Compound; Symmetry; Case; Method; Remark; Enthalpy of formation [eV/atom]
Sc4ZrTaCo6; I4/mmm; -; HSE06 hybrid DFT; -; -0.48
Mg4PbSe5; Imm2; -; LAK; doubtful: it includes the strain energy of another functional's geometry; -1.22
RbScHgBr6; P312; -; r2SCAN+D3(BJ); -; -1.67
titanium digermanide; P6_222; -; DFT (PBEsol); -; -0.51
SnGePb5Si; P222; -; r2SCAN meta-GGA; -; 0.26
TiNb5Co4Ni2; Imm2; -; DFT (PBEsol); -; -0.20
SrAgBi; F-43m; -; DFT (PBEsol); -; -0.57
GaAl2As3; Pmn2_1; -; SevenNet-0 (machine-learned potential); -; -0.45
Cd3ZnSSe3; Amm2; -; r2SCAN meta-GGA; -; -0.77
Ge2TeSe2S4; C2/m; -; rev-vdW-DF2; -; -0.14
TiVCrMn; F-43m; -; r2SCAN-L; doubtful: it includes the strain energy of another functional's geometry; -0.09
MgPt3O8; R-3m; 2D slab, 1 layer thick; r2SCAN+D3(BJ); -; -0.76